First-principles data

At the r²SCAN+rVV10 level, CF4 adsorbed on the hydroxylated bixbyite Y2O3 (111) surface (3.1 bridging OH nm⁻²) (coverage 0.52 per nm², intact) shows a shortest bond from adsorbate F to surface Y of 2.84 Å and a largest change in d(C–F) from the free to the adsorbed molecule of -0.011 Å.